Simulation summary

A Zn atom (bonded to 4 O; 3.58 Å from the defect) at interstitial H (charge +1; as a hydroxyl; nearest metals Ga at 2.5 Å, Zn at 2.5 Å, Ga at 2.7 Å, Ga at 3.4 Å and In at 3.4 Å) in a-InGaZnO4 model prepared by cooling at 270 K/ps was studied in LAK on r2SCAN geometries (remark: such values missed their lab check; a learned potential made the glass), where its QCC C_Q for Zn-67 equals 41.1 MHz.